Within DFT-r2SCAN, hexagonal YMgAl in P-62m, No. 189 (cell and coordinates from the r²SCAN meta-GGA) is found to have a ρ₀λ product along a (constant mean free path approximation) of 100 ×10⁻¹⁶ Ω m², a ρ₀λ product along c (constant mean free path approximation) of 40.6 ×10⁻¹⁶ Ω m² and a constant-mean-free-path ρλ (harmonic mean over the three principal axes) of 67.3 ×10⁻¹⁶ Ω m².

Within rev-vdW-DF2, cyclo[CH(SiH<sub>2</sub>)CHCHCHCH] adsorbed on Si-terminated C54-TiSi<sub>2</sub>(111) is found to have a shortest Si-Si bond length at the adsorbate/surface interface of 2.31 angstrom, a d<sub>min</sub>(Si–Ti), adsorbate Si to surface Ti of 2.83 angstrom, a d<sub>min</sub>(H–Ti), adsorbate H to surface Ti of 1.95 angstrom, a largest Si-H bond length inside the adsorbate of 1.57 angstrom, a length of the Si–C bond in the adsorbed state of 1.93 angstrom and a largest C-C bond length inside the adsorbate of 1.49 angstrom.

A Ga atom (bonded to 4 O; 3.73 Å from the defect) at interstitial H (charge +1; as a hydroxyl; nearest metals Ga at 2.4 Å, In at 2.4 Å, Ga at 2.6 Å, Ga at 2.6 Å and In at 2.8 Å) in a-In-Ga-O (cation ratio In:Ga = 2:1) was studied in DFT-r2SCAN (remark: not checked against measurements; a learned potential made the glass; includes a lasting rearrangement of the glass; without the cell's charged background, about 0.2 eV higher per unit of positive charge; with the core hole its sign may differ), where its Ga 1s BE shift (initial state only) vs. mean Ga BE of the defect-free film equals 0.00 eV and its initial-state gallium 1s core-electron binding energy minus that of the same atom without the defect equals -0.11 eV.

a shorted Hf<sub>0.5</sub>Zr<sub>0.5</sub>O<sub>2</sub>-based FeCAP (Pca21 phase, (111) orientation) with Cr(111) electrodes (film: 6 cation layers, ordered alloy, single domain, electrodes: BCC Cr strained to film, interfaces: abrupt, polarization reference: cubic fluorite) was studied in RPBE on r2SCAN+rVV10 geometries (remark: the same calculation in r2SCAN+rVV10 missed its lab check; the electrode is strained by up to 6.0%; sensitive to spin; includes any change in the interface's bonding), where its n-type Schottky barrier for P away from the electrode relative to P toward it equals -0.38 eV.